Simulation summary

Q: What does DFT-LDA give for ordered CdTe0.25Se0.75 [P-43m]?
A: The electron effective mass is 0.04 m0.

Q: What does hybrid DFT (HSE06) give for ZnCs4Sb2 [R-3m]?
A: The electron effective mass is 0.27 m0.

Q: What does DFT (PBEsol) give for Mg4Ra2Se5S [C2]?
A: The electron effective mass is 0.39 m0.

Q: What does DFT (PBEsol) give for Zn3MgHg3Se7 [P1]?
A: The electron effective mass is 0.04 m0.

Q: What does r²SCAN+rVV10 give for Au2Rb2SeS3 [Amm2]?
A: The electron effective mass is 0.65 m0.

Task: estimate the MS-PBEl result for ZnK2MgH4F2 [I4/mmm].
Answer: electron effective mass 0.42 m0

Q: What does optB86b-vdW give for AlCuSi2O6 [R32]?
A: The electron effective mass is 0.37 m0.

Q: What does DFT (r2SCAN) give for Na3F2Cl [P-3m1]?
A: The electron effective mass is 0.54 m0.

Task: estimate the rSCAN result for Li2BaSe2 [I4/mmm] (remark: doubtful).
Answer: electron effective mass 0.50 m0

Q: What does TASK give for Nb2LuYO8 [I-4]?
A: The electron effective mass is 2.42 m0.

Q: What does N12 give for AgGeSeF [P4/nmm] (remark: doubtful)?
A: The electron effective mass is 0.33 m0.

Task: estimate the hybrid DFT (HSE06) result for Zn2Mg3Se2Te3 [R3m].
Answer: electron effective mass 0.20 m0

Task: estimate the DFT (r2SCAN) result for NaHgSbO4 [I-4].
Answer: electron effective mass 0.40 m0

Q: What does DFT (r2SCAN) give for RhScLi2O4 [P2/m]?
A: The electron effective mass is 1.25 m0.

Task: estimate the DFT-LDA result for Zn5S3Te2 [I-4m2].
Answer: electron effective mass 0.12 m0

Q: What does HSEsol give for FeLaSr2O6 [Fm-3m] (remark: not the ground state)?
A: The electron effective mass is 0.97 m0.